Computed values

Q: What does r²SCAN give for AgCu7 [P2/m]?
A: The DOS within ~0.4 eV of EF is 0.281 states/eV per atom.